At the revPBE level, RuIrW$_{2}$O$_{10}$ in Cm (remark: doubtful: it includes the strain energy of another functional's geometry) shows an E$_{mix}$ (ref. IrWO$_{5}$ and RuWO$_{5}$, both Amm2) of -13.42 meV atom⁻¹.